Computed values

Calculations on DyIrGe₂ (No. 71) with r²SCAN (remark: 4f levels left out) yield a theoretical band gap of 0.00 eV.